Computed values

Within r2SCAN, scandium phosphate (ScPO$_4$) in No. 82 (in the AlPO$_4$ lattice) (remark: without LO-TO splitting) is found to have a top zone-centre optical mode of 1034 cm⁻¹.
Ta$_3$VC$_4$ in No. 47 was studied in PET-OMAD-S (machine-learned potential) (remark: without LO-TO splitting), where its top zone-centre optical mode equals 739 cm⁻¹.
Mg$_2$CdZn$_3$O$_6$ in No. 146 (uniaxial [0001] strain of +1.2%) was studied in PBEsol (remark: without LO-TO splitting), where its top zone-centre optical mode equals 573 cm⁻¹.
Within PET-OMAD-S+D3(BJ) (machine-learned potential), Au$_5$HBr$_4$ in No. 139 (remark: without LO-TO splitting) is found to have a top zone-centre optical mode of 226 cm⁻¹.
Fe$_2$CoNi in No. 123 was studied in EAM (force field) (remark: doubtful: it relaxed to a cell whose proportions differ from the given one's by over 8%; without LO-TO splitting), where its top zone-centre optical mode equals 278 cm⁻¹.
A 2D form of magnesium iodide (MgI$_2$) was studied in PBEsol (remark: without LO-TO splitting), where its top zone-centre optical mode equals 291 cm⁻¹.
Within GFN1-xTB (tight binding), ZrTi$_3$S$_8$ in No. 65 (remark: doubtful: it relaxed to a cell whose proportions differ from the given one's by over 8%; without LO-TO splitting) is found to have a top zone-centre optical mode of 394 cm⁻¹.
Within PBEsol, Li$_2$PbO$_2$ in No. 19 (remark: without LO-TO splitting) is found to have a top zone-centre optical mode of 576 cm⁻¹.